* amorphous SiO2 with 4.1 Si-CH3 per nm², reacted benzaldehyde (turned into C8H9O (with CH3 from the slab, on Si)), coverage 0.69 per nm²: r2SCAN on r2SCAN+rVV10 geometries (remark: one small patch, and a learned potential made the glass; other products may be lower) adsorption-induced vacuum level shift ΔE_vac (relative to the surface without adsorbate) 0.21 eV
* hydroxylated α-Al₂O₃(0001) slab carrying 15.3 bridging OH groups per square nanometer of surface, intact adsorbed WF6, surface coverage 0.73 nm⁻²: r2SCAN on r2SCAN+rVV10 geometries (remark: a bond of the surface opens) adsorption-induced vacuum level shift ΔE_vac (relative to the surface without adsorbate) 1.41 eV
* clean Si(100)-p(2×2) with buckled dimers, reacted F2 (split into 2 × F (on Si)), surface coverage 0.85 nm⁻²: r2SCAN on r2SCAN+rVV10 geometries (remark: other products may be lower) adsorption-induced vacuum level shift ΔE_vac (relative to the surface without adsorbate) 0.31 eV